Ni(PF₃)₄ on Al/Ni-terminated NiAl(110) in the presence of preadsorbed Al(CH₃) (4.9 × 10¹⁴ cm⁻²), simulation cell of 1.64 nm² in the surface plane
functional: r2SCAN+rVV10//rev-vdW-DF2
remark: the same calculation in rev-vdW-DF2 missed its lab check on clean surfaces
adsorption energy (negative values indicate binding): -0.74 eV
ΔΔE_ads vs. clean surface (positive = weaker binding): -0.23 eV

GeCl₄ on H-precovered Ru(0001) at one monolayer, H in fcc hollows, undissociated, 0.99 molecules/nm²
functional: r2SCAN+rVV10
remark: not checked against measurements
E_ads (negative for stable adsorption): -0.46 eV

atomic Cl adsorbed on 4H-SiC(0001), with one OH on each top Si atom, coverage of 1.02 nm⁻²
functional: r2SCAN+rVV10
remark: not checked against measurements; a self-trapped state could be lower; the gap nearly closes, so it's sensitive to the cell and method; an idealized termination
E_ads (negative for stable adsorption): -0.39 eV
E(adsorbate/surface) − E(surface) − ½E(Cl₂): 0.92 eV

Ta(NMe2)5 adsorbed on Ge(100)-(2×1), with one Cl on each dimer atom, undissociated, 0.78 molecules/nm²
functional: RPBE-D3//r2SCAN+rVV10
remark: not checked against measurements; the gap nearly closes, so it's sensitive to the cell and method
E_ads (negative for stable adsorption): -0.71 eV

2,2,6,6-tetramethyl-3,5-heptanedione (enol) adsorbed on dried amorphous SiO2, with strained, exposed Si and 1.4 free OH per nm², undissociated, 0.34 molecules/nm²
functional: rev-vdW-DF2//r2SCAN+rVV10
remark: the same calculation in r2SCAN+rVV10 missed its lab check; one small patch, and a learned potential made the glass; the surface is metastable, as it has a lower form
E_ads (negative for stable adsorption): -1.72 eV

MgCp2 adsorbed on β-Si3N4(0001) with 6.0 F and 6.0 NH per nm², undissociated, 0.67 molecules/nm²
functional: ωB97M-V//r2SCAN+rVV10
remark: not checked against measurements
E_ads (negative for stable adsorption): -0.58 eV

H2S adsorbed on GaN(0001), with H on three in four of the top Ga atoms, coverage 0.95 per nm², intact
functional: rev-vdW-DF2//r2SCAN+rVV10
remark: not checked against measurements; the slab has an unscreened polarization field
E_ads (negative for stable adsorption): -1.12 eV

acetone adsorbed on amorphous Si2N2O with 1.7 NH2, 3.4 OH and 3.4 NH per nm², undissociated, 0.85 molecules/nm²
functional: HSE06-D3//r2SCAN+rVV10
remark: not checked against measurements; one small patch, and a learned potential made the glass; the surface is metastable, as it has a lower form
E_ads (negative for stable adsorption): -1.08 eV

atomic O on OH-terminated amorphous InGaZnO₄ (6.9 OH nm⁻²), coverage of 0.86 nm⁻²
functional: ωB97M-V//r2SCAN+rVV10
remark: not checked against measurements; one small patch, and a learned potential made the glass; the surface is metastable, as it has a lower form; a bond of the surface opens
E_ads (negative for stable adsorption): -2.21 eV
E(adsorbate/surface) − E(surface) − ½E(O₂): 0.46 eV

BMe3 adsorbed on amorphous HfO2 with 6.7 OH per nm², undissociated, 0.84 molecules/nm²
functional: r2SCAN+rVV10 in VASP
remark: not checked against measurements; one small patch, and a learned potential made the glass
E_ads (negative for stable adsorption): -0.79 eV

POCl₃-adsorbed hydroxylated α-Al₂O₃ (0001) surface, 15.3 bridging OH groups/nm², undissociated, 0.73 molecules/nm²
functional: HSE06-D3//r2SCAN+rVV10
remark: not checked against measurements
E_ads (negative for stable adsorption): -0.68 eV

AlH3(N(CH3)3) adsorbed on Ir(111) precovered with 11.6 Al per nm², simulation cell of 1.03 nm² in the surface plane
functional: r2SCAN+rVV10//rev-vdW-DF2
remark: the same calculation in rev-vdW-DF2 missed its lab check on clean surfaces; the surface itself rearranges; an adsorbed state may be short-lived; the search may have missed a lower arrangement of the layer
adsorption energy (negative values indicate binding): -1.67 eV